DFT results

r2SCAN predicts that Sc5ZrCu4 [P4/mmm] has a ΔHf of -0.20 eV atom⁻¹.